Relaxed structures from a DFT study of Nb on Si's site at the perfect 60° dislocation in Si (Fd-3m)

They can include metastable forms and reference structures, such as a clean host or a free molecule. Learned potentials proposed many of the starting structures, and made any amorphous part.

The defect in the dipole's cell (NbSi575, charge -1), relaxed in r2SCAN:
576
Lattice="18.2425 -18.9558 -1.0481 21.6862 18.9558 0.6063 0 0 15.3992" pbc="T T T"
Si 23.776 -0.372 -0.224
Si 17.62 -2.762 -0.067
Si 19.839 -16.198 0.017
Si 22.119 -15.389 0.027
Si 22.274 -5.899 0.047
Si 15.471 -3.605 0.004
Si 22.119 -3.535 -0.04
Si 24.324 -2.686 -0.037
Si 15.504 -15.42 0.085
Si 15.656 -13.073 0.146
Si 22.29 -13.019 0.074
Si 17.861 -12.241 0.095
Si 24.559 -12.249 0.113
Si 17.905 -9.883 0.111
Si 24.609 -9.85 0.107
Si 20.116 -9.07 0.083
Si 13.492 -6.857 0.148
Si 20.063 -6.707 0.051
Si 26.857 -6.603 0.116
Si 15.634 -5.962 0.087
Si 11.293 -3.184 0.143
Si 29.07 -3.24 0.115
Si 13.528 -9.181 0.18
Si 26.861 -9.041 0.166
Si 29.113 -5.723 0.176
Si 11.327 -9.938 0.346
Si 10.884 -0.936 0.33
Si 31.543 -2.592 0.393
Si 9.127 -6.152 0.484
Si 38.8 -0.427 0.525
Si 6.913 -6.798 0.606
Si 9.139 -3.864 0.59
Si 32.2 -0.283 0.588
Si 34.491 0.453 0.585
Si 4.982 -2.749 0.759
Nb 29.516 -0.228 0.804
Si 34.962 2.771 0.762
Si 30.734 3.691 0.911
Si 32.998 6.698 0.891
Si 5.428 -0.41 0.973
Si 7.702 0.313 1.04
Si 1.145 0.417 0.981
Si 30.782 6.005 1.008
Si 8.4 2.624 1.134
Si 28.604 9.849 1.141
Si 28.769 2.454 1.173
Si 10.838 3.297 1.339
Si 10.843 5.754 1.293
Si 26.474 6.756 1.32
Si 13.089 9.071 1.313
Si 26.417 9.086 1.299
Si 24.305 13.054 1.35
Si 24.464 3.586 1.447
Si 17.675 5.916 1.425
Si 24.306 5.934 1.379
Si 13.094 6.644 1.355
Si 19.888 6.711 1.421
Si 19.838 9.074 1.398
Si 15.344 9.869 1.374
Si 22.051 9.877 1.372
Si 22.095 12.235 1.397
Si 15.393 12.263 1.379
Si 17.664 13.023 1.418
Si 24.451 15.41 1.423
Si 15.617 2.728 1.487
Si 22.309 2.76 1.518
Si 17.825 3.55 1.502
Si 17.829 15.389 1.475
Si 20.111 16.189 1.484
Si 27.185 0.061 1.643
Si 13.966 -0.46 1.67
Si 20.525 -0.404 1.711
Si 16.104 0.389 1.654
Si 22.696 0.421 1.708
Si 18.757 -3.562 1.874
Si 25.645 -3.329 1.909
Si 14.37 -2.812 1.924
Si 20.94 -2.747 1.858
Si 16.547 -16.234 1.983
Si 18.781 -15.389 1.954
Si 18.955 -13.026 2.008
Si 21.193 -12.211 2
Si 21.25 -9.836 2.006
Si 16.802 -9.097 2.039
Si 23.491 -9.026 2.02
Si 16.742 -6.744 2.012
Si 23.471 -6.628 1.981
Si 18.926 -5.921 1.965
Si 25.718 -5.764 2.016
Si 12.359 -3.917 2.046
Si 27.971 -2.381 2.006
Si 14.587 -12.267 2.079
Si 14.618 -9.931 2.101
Si 27.982 -9.901 2.107
Si 30.238 -6.594 2.135
Si 12.431 -6.201 2.124
Si 32.525 -5.864 2.249
Si 10.236 -9.19 2.306
Si 32.653 -3.477 2.316
Si 10.227 -6.885 2.366
Si 34.994 -2.757 2.363
Si 8.117 -2.956 2.55
Si 35.517 -0.43 2.473
Si 37.782 0.387 2.467
Si 31.091 0.681 2.55
Si 5.865 -5.972 2.552
Si 5.93 -3.642 2.651
Si 33.958 3.604 2.715
Si 10.837 -0.904 2.776
Si 31.753 2.921 2.817
Si 34.066 5.932 2.793
Si 2.188 -0.4 2.906
Si 4.472 0.411 2.942
Si 8.559 -0.671 2.96
Si 4.961 2.748 2.998
Si 29.724 6.782 2.967
Si 29.699 9.091 3.031
Si 7.302 3.476 3.061
Si 7.428 5.87 3.092
Si 27.772 3.477 3.166
Si 27.611 5.861 3.161
Si 9.713 6.616 3.194
Si 11.966 9.923 3.216
Si 25.325 9.905 3.213
Si 12.144 2.627 3.318
Si 14.284 5.883 3.3
Si 16.518 6.696 3.338
Si 23.197 6.726 3.302
Si 16.482 9.076 3.307
Si 23.142 9.078 3.287
Si 18.721 9.862 3.322
Si 18.772 12.229 3.34
Si 25.349 12.238 3.257
Si 21.012 13.029 3.333
Si 18.989 2.754 3.447
Si 25.586 2.812 3.385
Si 14.39 3.498 3.376
Si 21.173 3.564 3.425
Si 21.01 5.921 3.35
Si 21.183 15.389 3.397
Si 23.426 16.218 3.376
Si 12.679 0.305 3.497
Si 17.212 -0.419 3.621
Si 19.374 0.407 3.608
Si 23.913 -0.374 3.651
Si 26.079 0.503 3.657
Si 15.486 -3.601 3.849
Si 22.131 -3.534 3.794
Si 17.632 -2.762 3.789
Si 24.352 -2.705 3.811
Si 19.841 -16.196 3.869
Si 15.502 -15.427 3.92
Si 22.116 -15.382 3.875
Si 22.289 -13.015 3.922
Si 17.862 -12.244 3.941
Si 20.116 -9.07 3.928
Si 20.065 -6.705 3.891
Si 15.642 -5.956 3.942
Si 22.279 -5.898 3.889
Si 11.214 -3.007 3.855
Si 15.654 -13.074 3.982
Si 24.558 -12.245 3.957
Si 17.905 -9.884 3.956
Si 24.61 -9.848 3.952
Si 26.861 -9.042 4.008
Si 26.864 -6.608 3.961
Si 29.115 -5.732 4.037
Si 29.144 -3.274 3.986
Si 13.55 -9.186 4.059
Si 13.515 -6.875 4.052
Si 11.345 -9.911 4.203
Si 31.554 -2.634 4.241
Si 9.135 -6.111 4.318
Si 32.209 -0.326 4.316
Si 6.921 -6.776 4.442
Si 9.129 -3.809 4.412
Si 38.811 -0.432 4.383
Si 34.501 0.409 4.401
Si 5.006 -2.75 4.625
Si 34.966 2.738 4.591
Si 1.134 0.421 4.827
Si 30.806 3.793 4.8
Si 33.026 6.738 4.75
Si 5.526 -0.422 4.864
Si 30.81 6.086 4.875
Si 7.871 0.292 4.977
Si 8.432 2.63 4.994
Si 28.608 9.866 4.976
Si 10.848 5.759 5.146
Si 26.475 6.756 5.055
Si 26.42 9.089 5.09
Si 10.853 3.305 5.196
Si 24.309 5.941 5.218
Si 13.097 6.647 5.205
Si 13.09 9.074 5.162
Si 19.837 9.075 5.248
Si 15.345 9.869 5.223
Si 22.051 9.878 5.219
Si 22.096 12.238 5.248
Si 15.395 12.261 5.231
Si 24.31 13.052 5.206
Si 15.605 2.73 5.333
Si 28.722 2.932 5.26
Si 24.46 3.594 5.293
Si 17.672 5.914 5.275
Si 19.886 6.711 5.271
Si 17.667 13.018 5.269
Si 17.838 15.382 5.329
Si 24.465 15.41 5.285
Si 20.114 16.187 5.333
Si 22.309 2.762 5.356
Si 17.82 3.546 5.35
Si 13.832 -0.502 5.492
Si 20.547 -0.405 5.538
Si 15.996 0.38 5.487
Si 22.71 0.422 5.524
Si 27.272 -0.316 5.64
Si 18.768 -3.563 5.722
Si 20.953 -2.749 5.701
Si 16.537 -16.235 5.83
Si 18.774 -15.399 5.807
Si 23.428 -6.688 5.829
Si 18.938 -5.922 5.813
Si 12.287 -3.742 5.81
Si 25.555 -3.49 5.776
Si 14.373 -2.811 5.76
Si 27.806 -2.63 5.844
Si 18.945 -13.038 5.858
Si 14.612 -12.277 5.932
Si 21.181 -12.23 5.851
Si 21.23 -9.861 5.856
Si 16.812 -9.093 5.889
Si 23.467 -9.068 5.87
Si 16.754 -6.738 5.861
Si 12.387 -6.067 5.941
Si 25.662 -5.871 5.866
Si 14.641 -9.951 5.96
Si 27.981 -9.898 5.954
Si 30.242 -6.605 5.987
Si 32.53 -5.875 6.108
Si 10.244 -9.151 6.15
Si 10.221 -6.848 6.208
Si 32.665 -3.493 6.16
Si 35.003 -2.762 6.217
Si 35.521 -0.435 6.312
Si 37.786 0.382 6.323
Si 31.417 0.644 6.281
Si 5.883 -5.97 6.406
Si 8.179 -2.958 6.422
Si 29.129 0.864 6.388
Si 5.974 -3.636 6.514
Si 34.022 3.62 6.553
Si 34.091 5.946 6.641
Si 2.164 -0.398 6.741
Si 31.834 2.933 6.65
Si 4.43 0.422 6.753
Si 4.959 2.753 6.84
Si 29.714 6.844 6.821
Si 8.757 -0.729 6.917
Si 7.301 3.49 6.901
Si 7.426 5.879 6.937
Si 29.705 9.143 6.88
Si 27.513 6.144 7.028
Si 9.711 6.621 7.041
Si 27.581 3.861 7.066
Si 23.205 6.734 7.146
Si 23.147 9.084 7.134
Si 11.97 9.918 7.07
Si 25.346 9.871 7.052
Si 25.369 12.217 7.101
Si 12.146 2.598 7.176
Si 25.556 2.794 7.222
Si 14.386 3.489 7.229
Si 14.28 5.876 7.152
Si 21.018 5.92 7.196
Si 16.514 6.693 7.188
Si 16.48 9.073 7.158
Si 18.719 9.86 7.173
Si 18.77 12.226 7.193
Si 21.007 13.028 7.183
Si 21.176 15.387 7.248
Si 23.413 16.218 7.222
Si 18.991 2.755 7.292
Si 21.177 3.561 7.271
Si 17.208 -0.415 7.431
Si 12.74 0.28 7.421
Si 19.381 0.406 7.429
Si 23.82 -0.395 7.485
Si 25.963 0.445 7.457
Si 17.625 -2.757 7.627
Si 19.841 -16.202 7.721
Si 22.119 -15.394 7.728
Si 20.054 -6.716 7.746
Si 22.265 -5.915 7.741
Si 15.476 -3.596 7.701
Si 22.108 -3.55 7.651
Si 24.316 -2.729 7.663
Si 15.505 -15.436 7.78
Si 15.655 -13.084 7.843
Si 22.286 -13.026 7.774
Si 24.556 -12.258 7.811
Si 17.859 -12.249 7.794
Si 17.901 -9.889 7.808
Si 24.602 -9.863 7.805
Si 20.11 -9.079 7.781
Si 13.503 -6.835 7.846
Si 26.849 -6.635 7.815
Si 15.644 -5.95 7.785
Si 29.101 -3.296 7.836
Si 11.293 -3.181 7.843
Si 13.548 -9.154 7.878
Si 26.856 -9.061 7.863
Si 29.102 -5.748 7.883
Si 11.349 -9.886 8.046
Si 10.882 -0.933 8.029
Si 31.544 -2.633 8.07
Si 9.128 -6.147 8.185
Si 38.809 -0.432 8.25
Si 32.244 -0.33 8.212
Si 6.913 -6.79 8.307
Si 9.139 -3.86 8.29
Si 34.519 0.393 8.256
Si 34.972 2.728 8.445
Si 4.982 -2.752 8.459
Si 30.81 3.835 8.601
Si 33.037 6.764 8.587
Si 5.423 -0.413 8.675
Si 7.699 0.311 8.74
Si 1.151 0.412 8.694
Si 30.822 6.121 8.703
Si 29.053 0.901 8.841
Si 8.398 2.623 8.833
Si 28.602 9.859 8.843
Si 28.647 3.15 8.975
Si 10.837 3.297 9.038
Si 10.842 5.753 8.992
Si 26.443 6.807 9.004
Si 13.09 9.066 9.014
Si 26.403 9.123 8.992
Si 24.312 13.04 9.046
Si 24.445 3.591 9.134
Si 17.676 5.92 9.123
Si 24.294 5.942 9.072
Si 13.094 6.641 9.056
Si 19.89 6.714 9.117
Si 19.84 9.076 9.096
Si 15.346 9.861 9.079
Si 22.052 9.883 9.065
Si 22.095 12.239 9.095
Si 15.396 12.252 9.088
Si 17.667 13.017 9.125
Si 24.453 15.4 9.122
Si 15.616 2.731 9.184
Si 22.296 2.755 9.212
Si 17.824 3.554 9.197
Si 17.836 15.382 9.189
Si 20.116 16.186 9.192
Si 16.103 0.392 9.35
Si 13.966 -0.457 9.368
Si 20.515 -0.409 9.398
Si 27.168 -0.286 9.413
Si 22.685 0.411 9.388
Si 18.751 -3.565 9.57
Si 25.538 -3.488 9.625
Si 14.374 -2.808 9.623
Si 20.932 -2.754 9.551
Si 16.54 -16.243 9.685
Si 18.773 -15.399 9.657
Si 18.944 -13.038 9.709
Si 21.179 -12.231 9.7
Si 21.228 -9.863 9.706
Si 16.803 -9.099 9.739
Si 23.464 -9.07 9.72
Si 16.741 -6.745 9.711
Si 23.423 -6.691 9.68
Si 18.924 -5.925 9.663
Si 25.655 -5.872 9.714
Si 12.362 -3.91 9.746
Si 27.776 -2.596 9.685
Si 14.59 -12.267 9.775
Si 14.62 -9.93 9.8
Si 27.977 -9.911 9.808
Si 30.229 -6.611 9.836
Si 12.437 -6.193 9.824
Si 10.243 -9.17 10.009
Si 32.518 -5.877 9.957
Si 32.634 -3.493 10.005
Si 31.152 0.702 10.021
Si 10.232 -6.869 10.069
Si 34.978 -2.762 10.069
Si 35.485 -0.433 10.189
Si 37.76 0.38 10.187
Si 5.866 -5.972 10.258
Si 8.118 -2.956 10.252
Si 5.931 -3.642 10.354
Si 33.971 3.606 10.381
Si 10.838 -0.902 10.476
Si 31.765 2.927 10.47
Si 34.069 5.937 10.482
Si 2.188 -0.405 10.617
Si 4.472 0.408 10.648
Si 8.56 -0.67 10.661
Si 4.96 2.745 10.701
Si 29.727 6.813 10.679
Si 29.705 9.117 10.739
Si 7.301 3.472 10.762
Si 7.426 5.864 10.793
Si 27.552 6.046 10.914
Si 9.711 6.609 10.895
Si 11.964 9.911 10.92
Si 25.326 9.902 10.931
Si 12.144 2.629 11.018
Si 27.63 3.727 10.984
Si 14.285 5.881 11.001
Si 21.007 5.922 11.048
Si 16.52 6.695 11.04
Si 23.188 6.743 10.993
Si 16.484 9.075 11.012
Si 23.137 9.09 10.983
Si 18.724 9.86 11.025
Si 18.775 12.227 11.045
Si 25.351 12.235 10.965
Si 21.015 13.028 11.036
Si 18.983 2.755 11.143
Si 25.536 2.813 11.072
Si 14.391 3.498 11.076
Si 21.165 3.565 11.121
Si 21.185 15.387 11.105
Si 23.429 16.211 11.079
Si 12.681 0.306 11.197
Si 17.208 -0.421 11.317
Si 23.87 -0.385 11.33
Si 19.368 0.407 11.299
Si 26.017 0.499 11.301
Si 15.487 -3.602 11.549
Si 22.097 -3.548 11.499
Si 17.633 -2.763 11.489
Si 24.306 -2.726 11.509
Si 19.834 -16.199 11.572
Si 15.482 -15.436 11.614
Si 22.112 -15.388 11.578
Si 22.283 -13.022 11.624
Si 17.852 -12.252 11.642
Si 20.107 -9.08 11.63
Si 20.052 -6.716 11.594
Si 15.643 -5.958 11.643
Si 22.263 -5.914 11.591
Si 11.216 -3.005 11.557
Si 15.642 -13.082 11.682
Si 24.553 -12.255 11.659
Si 17.896 -9.891 11.658
Si 24.599 -9.863 11.655
Si 26.852 -9.062 11.712
Si 26.838 -6.639 11.665
Si 29.084 -5.751 11.729
Si 29.062 -3.303 11.676
Si 13.551 -9.188 11.758
Si 13.516 -6.877 11.752
Si 11.345 -9.913 11.901
Si 31.478 -2.643 11.907
Si 9.137 -6.108 12.024
Si 31.995 -0.309 11.999
Si 9.131 -3.807 12.115
Si 38.791 -0.432 12.099
Si 34.363 0.414 12.075
Si 6.924 -6.774 12.15
Si 5.008 -2.75 12.328
Si 34.939 2.728 12.275
Si 33.028 6.735 12.443
Si 1.122 0.418 12.535
Si 30.832 3.769 12.48
Si 5.532 -0.422 12.567
Si 30.816 6.068 12.568
Si 7.875 0.291 12.679
Si 8.433 2.63 12.696
Si 28.609 9.869 12.691
Si 10.848 5.758 12.848
Si 26.414 9.113 12.837
Si 28.712 3.012 12.918
Si 10.854 3.305 12.898
Si 24.29 5.969 12.911
Si 13.098 6.644 12.907
Si 26.458 6.789 12.851
Si 13.09 9.071 12.865
Si 15.345 9.869 12.929
Si 22.052 9.876 12.923
Si 15.392 12.264 12.937
Si 24.312 13.049 12.914
Si 15.605 2.727 13.034
Si 24.427 3.632 12.973
Si 17.673 5.911 12.977
Si 19.887 6.708 12.974
Si 19.839 9.072 12.95
Si 22.098 12.235 12.951
Si 17.665 13.02 12.973
Si 17.825 15.386 13.035
Si 24.469 15.408 12.989
Si 20.105 16.186 13.039
Si 22.291 2.767 13.055
Si 17.82 3.544 13.052
Si 13.833 -0.504 13.193
Si 20.528 -0.406 13.233
Si 15.999 0.378 13.188
Si 22.683 0.424 13.208
Si 27.131 -0.304 13.287
Si 18.762 -3.566 13.428
Si 20.945 -2.749 13.409
Si 16.517 -16.233 13.529
Si 18.761 -15.4 13.505
Si 23.418 -6.693 13.533
Si 18.934 -5.924 13.518
Si 12.287 -3.748 13.511
Si 25.517 -3.495 13.471
Si 14.372 -2.814 13.461
Si 27.745 -2.606 13.53
Si 18.939 -13.039 13.559
Si 14.601 -12.286 13.633
Si 21.177 -12.232 13.551
Si 21.226 -9.864 13.558
Si 16.807 -9.098 13.592
Si 23.462 -9.071 13.571
Si 16.75 -6.743 13.564
Si 12.386 -6.075 13.642
Si 25.649 -5.874 13.567
Si 14.634 -9.959 13.661
Si 27.979 -9.897 13.659
Si 30.234 -6.596 13.679
Si 32.516 -5.853 13.805
Si 32.623 -3.454 13.842
Si 10.242 -9.167 13.852
Si 10.221 -6.86 13.91
Si 34.97 -2.746 13.914
Si 35.419 -0.408 13.999
Si 37.726 0.391 14.02
Si 31.284 0.656 14.041
Si 28.929 0.93 14
Si 5.883 -5.968 14.11
Si 8.18 -2.956 14.124
Si 5.976 -3.635 14.217
Si 34.011 3.605 14.242
Si 34.078 5.931 14.339
Si 2.169 -0.397 14.439
Si 31.823 2.919 14.362
Si 4.433 0.424 14.453
Si 4.96 2.754 14.542
Si 29.722 6.809 14.528
Si 8.761 -0.729 14.618
Si 7.302 3.491 14.603
Si 7.426 5.879 14.639
Si 29.707 9.115 14.583
Si 9.711 6.622 14.745
Si 27.55 6.04 14.773
Si 23.146 9.082 14.84
Si 11.966 9.922 14.769
Si 25.341 9.882 14.785
Si 25.367 12.225 14.817
Si 12.147 2.596 14.877
Si 25.54 2.864 14.882
Si 14.387 3.487 14.93
Si 27.673 3.724 14.886
Si 14.281 5.874 14.853
Si 21.016 5.918 14.902
Si 16.515 6.69 14.889
Si 23.202 6.731 14.857
Si 16.48 9.07 14.859
Si 18.718 9.858 14.874
Si 18.77 12.224 14.892
Si 21.008 13.025 14.884
Si 21.176 15.384 14.947
Si 23.412 16.22 14.92
Si 18.99 2.752 14.996
Si 21.175 3.56 14.978
Si 17.208 -0.419 15.136
Si 12.742 0.278 15.122
Si 19.383 0.404 15.136
Si 25.875 0.544 15.115
